{"formula": "Pd3Sb4", "sg": "C2/m, monoclinic", "xc": "PBEsol", "mass density [g/cm3]": 9.104, "mean nearest-neighbor separation [Å]": 2.710, "a [Å]": 12.74, "b-axis length [Å]": 4.223, "c lattice constant [Å]": 5.704, "conventional-cell β [deg]": 106.5}
{"formula": "HfZrN2", "sg": "P-6m2", "xc": "PBEsol", "mean atomic volume [Å³/atom]": 11.6}
{"formula": "SiC", "sg": "Imm2", "case": "neutral C-on-Si antisite, under +2.25% of biaxial strain in the (110) plane, 32-atom cell, Si-rich", "xc": "rVV10", "remark": "doubtful: it includes the strain energy of another functional's geometry", "formation energy E_f [eV]": 4.28}
{"formula": "Y4Sb2S3", "sg": "P-6m2, hexagonal", "xc": "optB88-vdW", "ω_max(Γ) of the simulation cell [1/cm]": 343.8}
{"formula": "Bi2TaSbO8", "sg": "Immm, orthorhombic", "xc": "PBE", "mass density [g/cm3]": 8.015, "mean nearest-neighbor separation [Å]": 2.052, "a [Å]": 6.594, "b-axis length [Å]": 7.212, "c lattice constant [Å]": 7.395, "average distance between Sb and its 6 nearest neighbours [Å]": 2.060}
{"formula": "rutile ZnF2 (001)", "sg": "P4_2/mnm, tetragonal", "case": "7.8 Å film", "xc": "SevenNet-0 (machine-learned potential)", "surface energy per unit area [J/m2]": 0.67}
{"formula": "BaSeS3 (001)", "sg": "P2_1/m, monoclinic", "case": "6.8 Å film", "xc": "PBEsol", "IP [eV]": 4.95}
{"formula": "InGaSe2", "sg": "R3m", "case": "sheet, 1 layer", "xc": "revTPSS", "remark": "doubtful", "IP [eV]": 5.92}
{"formula": "YScTa2Ga4As4", "sg": "C222", "xc": "PBEsol", "a [Å]": 8.836, "b-axis length [Å]": 9.066, "c lattice constant [Å]": 5.158}
{"formula": "LaYNb2O8", "sg": "C2, monoclinic", "xc": "PBEsol", "formation energy from the elements [eV atom⁻¹]": -3.27}
{"formula": "Y4As2S3", "sg": "P-6m2, hexagonal", "case": "Cd on the Y site (6-fold site), 1 in 12", "xc": "r2SCAN", "a [Å]": 8.290, "c lattice constant [Å]": 3.853, "avg. dopant–NN distance (6 neighbors) [Å]": 2.710, "ΔV/V (per-atom volumes) [%]": -0.402}
{"formula": "SnO", "sg": "Pmn2_1, orthorhombic", "case": "two-dimensional structure, 3 layers", "experimental value": "bulk SnO (P4/nmm): smallest direct gap = 2.5 eV", "xc": "rVV10", "theoretical minimum direct band gap [eV]": 2.128}
{"formula": "K2Y2SO3", "sg": "Pm, monoclinic", "xc": "MACE-MPA-0 (machine-learned potential)", "Hill shear modulus [GPa]": 30.50, "VRH Young's modulus [GPa]": 77.45, "ω_max(Γ) of the simulation cell [1/cm]": 445.5, "KYS2–KYO2 mixing energy (R-3m endmembers as reference) [meV atom⁻¹]": 71.24, "Poisson's ratio (Voigt–Reuss–Hill average)": 0.270, "isotropic aggregate VP [km/s]": 5.171}
{"formula": "CaMoO4", "case": "(001)-cut slab, about 8 Å thick, with S for the outermost O", "xc": "PBE", "theoretical band-gap energy [eV]": 1.49}
{"formula": "CdZnTe2", "sg": "R3m, rhombohedral", "case": "Ag on the Zn site, 1 in 7", "xc": "PBE", "a [Å]": 4.510, "c lattice constant [Å]": 22.22, "avg. dopant–NN distance (4 neighbors) [Å]": 2.798, "ΔV/V (per-atom volumes) [%]": 0.314}
{"formula": "HPbOBr", "sg": "Pnma, orthorhombic", "case": "neutral Pb vacancy, 32-atom cell, from the pure elements", "xc": "PBEsol", "formation energy E_f [eV]": 4.39}